## amorphous In-Zn-O with In:Zn = 2:1, In atom (bonded to 5 O; 3.82 Å from the defect) at interstitial H (charge +1; as a hydroxyl; nearest metals Zn at 2.4 Å, In at 2.5 Å, Zn at 2.5 Å, In at 2.9 Å and Zn at 3.1 Å)
HSE06 on r2SCAN geometries results
remark: such values missed their lab check, which had only other elements; a learned potential made the glass
¹¹⁵In nuclear quadrupole coupling constant (C_Q): 345 MHz

## [WO₂(C₆H₅O₃)(OH)₂]⁻(aq), octahedral, singlet, ligand bound by 1 carbonyl O and 1 phenolic O; ligand, in any protonation state: maltolate
ωB97M-V/SMD//B3LYP-D4 with 12 explicit outer waters results
total IAO charge of the explicit outer hydration shell: -0.34 e

## V-doped β-Ga₂O₃ (C2/m, 4.17% of Ga sites substituted, 1.6×10²¹ cm⁻³), neutral dopant in a periodic supercell, site coordinated by 6 O, undoped r2SCAN lattice parameters, Cs site symmetry, without SOC
r²SCAN results
remark: not checked against measurements
CB velocity ratio (doped/undoped, corrected for zone folding, at the EF expected for 1 e⁻ per dopant): 0.97
spectral weight of the unfolded conduction band at the hypothetical EF for n = N_dopant: 96 %
V character of the CB (at EF for 1 e⁻ per dopant): 1.3 %
replaced-atom character of the undoped conduction band at the energy corresponding to a filling of one electron per dopant: 2.0 %

## one Re atom on free-standing monolayer 1T-SnS2 with one S vacancy in the upper face, where it lands from above
r2SCAN+rVV10 results
QTAIM charge of Re: 0.49 e
Hirshfeld atomic spin moment, Re: 2.25 μB
total spin moment M_tot: 3 μB
minimum Re–S separation: 2.32 angstrom
minimum Re–Sn separation: 2.61 angstrom

## beta-Si3N4 [P63/m], Al on Si's site, neutral, 1 unpaired electron
r²SCAN results
remark: sensitive to a small gap between the defect's levels
longitudinal force constant ΦL(Al–N) for the 3 N atoms nearest to Al: 14.0 eV/Å²
Al–N stretching force constant for the 4th nearest N atom: 11.1 eV/Å²

## lone Mn ad-atom on Re(0001)
r2SCAN+rVV10 results
nearest Re neighbor distance in the transition-state geometry of the most favorable hop: 2.55 angstrom
zTS − z_top(clean) for the lowest-barrier hop: 2.12 angstrom
atoms-in-molecules (AIM) charge at the saddle point of the minimum-barrier hop: 0.52 e
adatom spin moment magnitude (Hirshfeld) at the lowest-barrier hopping saddle point: 4.51 μB

## gaseous SnH(OMe)2, name: hydridodimethoxotin
binary-encounter-Bethe (BEB) theory on G0W0 levels//ωB97X-D3(BJ) results
remark: not checked against measurements
total electron impact ionisation cross-section at 70 eV: 14.1 Å²
total electron impact ionisation cross-section at 100 eV: 13.8 Å²
total electron impact ionisation cross-section at 200 eV: 11.1 Å²
total electron impact ionisation cross-section at 500 eV: 6.53 Å²
total electron impact ionisation cross-section at 1000 eV: 3.96 Å²

## (111) Ni₃Si surface [Pm3̄m], L1₂ structure, 16.0-Å-thick slab relaxed in the 1×1 cell, cleavage between layers separated by 2.00 Å, mixed Ni/Si outer layers on both sides, the Ni atom lying 0.02 Å below the outermost atom
r²SCAN results
remark: r2SCAN probably overstates the clean faces' magnetism
outward relaxation relative to the bulk-terminated position: -0.02 angstrom
in-plane shift Δr∥ from the bulk lattice site: 0.01 angstrom
Bader charge: -0.13 e
nearest Ni–Si separation: 2.407 angstrom
atomic magnetic moment: 0.26 μB

## aqueous cleavage of the Si-H bond of SiH2(NH2)-H (a cluster model of hydrogen-rich nitride or polysilazane) by HF, associative pathway, 3 additional explicit waters, etchant concentration 1 mol/L
PBE0-D3(BJ)/SMD//B3LYP-D4 results
remark: this method missed its lab check
relative Gibbs energy of the post-reaction complex (25 °C, separated reactants as zero): -114.1 kJ/mol

## ordered Hf₀.₅Zr₀.₅O₂ [Pc], N(O)-Ga(Hf) associate, ferroelectric orthorhombic phase with alternating (001) planes of Hf and Zr, q = +2, at the O site neighboring 2 Hf at 2.12–2.24 Å and 2 Zr at 2.15–2.26 Å
r²SCAN results
remark: such values missed their lab check
mean initial-state O 1s binding energy shift of 2 atoms at 2.0 Å from the defect centre, relative to the pristine crystal: 2.20 eV
defect-induced change in the 1s binding energy of one oxygen atom 2.2 Å from the center of the defect (initial-state model, relative to the perfect crystal): 0.46 eV
defect-induced change in the 1s binding energy of one oxygen atom 2.6 Å from the center of the defect (initial-state model, relative to the perfect crystal): 0.28 eV
defect-induced change in the 1s binding energy of one oxygen atom 2.7 Å from the center of the defect (initial-state model, relative to the perfect crystal): 0.40 eV
defect-induced change in the 1s binding energy of one oxygen atom 2.8 Å from the center of the defect (initial-state model, relative to the perfect crystal): 0.48 eV
defect-induced change in the 1s binding energy of one oxygen atom 3.0 Å from the center of the defect (initial-state model, relative to the perfect crystal): 0.30 eV

## clean Si₀.₅Ge₀.₅(001)-(2×1), coherently strained to the Si lattice constant (−2.0%), reaction N (adatom) + Si (top layer) → N (top layer) + Si (adatom) (an adatom's exchange into the top layer), 2.36 nm² supercell
transition-state theory on r2SCAN+rVV10 results
remark: not checked against measurements; a bare dimer is flat rather than buckled in some state; may be too high, as neighbouring dimers tilt alike at a saddle; one random arrangement of the alloy
common logarithm of the rate constant in s⁻¹ for going from an intermediate over the barrier at 400 °C: 3.8
common logarithm of the rate constant in s⁻¹ for going from an intermediate over the barrier at 600 °C: 6.0
common logarithm of the rate constant in s⁻¹ for going from an intermediate over the barrier at 800 °C: 7.4
common logarithm of the rate constant in s⁻¹ for going from an intermediate over the barrier at 1000 °C: 8.3

## amorphous In-Ga-O with In:Ga = 1:2, O atom (neighbours Ga at 1.78 Å (which has 3 O), Ga at 1.88 Å (5 O), Ga at 2.01 Å (5 O); 2.45 Å from the defect) at an O vacancy holding one H (charge +1; as H on metal; the missing O was bonded to 2 Ga; nearest metals Ga at 1.8 Å, Ga at 2.0 Å, Ga at 2.7 Å, In at 3.3 Å and In at 3.6 Å)
r²SCAN results
remark: such values missed their lab check; a learned potential made the glass
¹⁷O quadrupole coupling constant (C_Q): 4.21 MHz
asymmetry parameter of the nuclear quadrupole interaction: 0.62

## CH₂F₂* → CHF₂* + H* on Rh(100)
rev-vdW-DF2 results
length of the breaking C-H bond in the transition state: 1.39 angstrom
transition-state imaginary-mode wavenumber with immobile slab atoms, sign dropped: 620 cm⁻¹
net atomic Bader charges summed over the adsorbate in the transition state: -0.10 e
E_ZPE(TS) − E_ZPE(IS): -0.16 eV

## beta-Ga₂O₃ [C2/m], C(O)-Be(Ga) associate, charge 0, spin 1/2, on the Ga site with 4 O at a mean 1.84 Å and the O site with 3 Ga at a mean 1.87 Å, about C1 symmetry, nucleus: Ga with 4 O at 1.81 to 2.01 Å, 2.83 Å from the atom with the most spin
r2SCAN on HSE06 geometries results
remark: this charge is never the stable one
nuclear quadrupole coupling constant (NQCC) of gallium-69: 48.1 MHz
Voronoi spin population of the atom: 0.014 electrons

## Al–Sc co-doped polar o-phase Hf₀.₅Zr₀.₅O₂ (Pca2_1) with Al on 3.12% and Sc on 3.12% of cation sites, compensated by vacancies on 1.56% of O sites, 0 GPa, one Hf₁₅Zr₁₅AlScO₆₃ quasirandom supercell, spatially uniform +P to −P switching, tetragonal pathway
r2SCAN+rVV10 results
remark: this method missed its lab check; real films switch at far lower fields
intrinsic coercive field from max. dE/dP along the path, forward switching: 10.4 MV/cm
intrinsic coercive field from the maximum slope of the switching path, backward: 9.1 MV/cm

## adsorbed layer of O atoms on Al/Ru-terminated RuAl(110), supercell area of 1.01 nm²
r2SCAN+rVV10//rev-vdW-DF2 results
remark: not checked against measurements; the surface itself rearranges; the slab's lower magnetic state isn't used
average formation energy per adsorbate at a coverage of 9.9 nm⁻², relative to gas-phase O₂: -3.23 eV
average formation energy per adsorbate at a coverage of 11.8 nm⁻², relative to gas-phase O₂: -3.24 eV